Computed values

- Mn$_{2}$CoNiSi$_{2}$ (P2$_{1}$/c, #14), 2 + 2 superlattice: PBEsol ΔE$_{f}$ -0.50 eV atom⁻¹
- Nb5RuSi2 (P-4m2): r²SCAN ΔE$_{f}$ -0.51 eV atom⁻¹
- Ca$_{2}$Eu$_{2}$As$_{2}$O (I4/mmm, #139), 1 + 1 superlattice: PBEsol ΔE$_{f}$ -1.77 eV atom⁻¹
- AgHfZrPd (P4mm, #99): PET-MAD-S 1.6 (machine-learned potential) ΔE$_{f}$ -0.38 eV atom⁻¹
- Zr4S4Se3Te (P3m1): r2SCAN+D3(BJ) ΔE$_{f}$ -1.65 eV atom⁻¹
- Cs$_{2}$PdBi$_{2}$ (Cmcm, #63): SG4 ΔE$_{f}$ -0.35 eV atom⁻¹
- HfSeTe (P$\bar{3}$m1, #164): LAK (remark: doubtful: it includes the strain energy of another functional's geometry) ΔE$_{f}$ -1.15 eV atom⁻¹
- HfZrNi$_{4}$Si$_{4}$ (Cmme, #67), 2 + 2 superlattice: r²SCAN ΔE$_{f}$ -0.81 eV atom⁻¹